First-principles data

formula, space group, theory, interband ε_2 at 0.5 eV, interband ε_2 at 0.75 eV, interband ε_2 at 1 eV, interband ε_2 at 1.25 eV, interband ε_2 at 1.5 eV, interband ε_2 at 2 eV
MgPdSn, P-62m, r²SCAN, 64, 50, 51, 23, 26, 16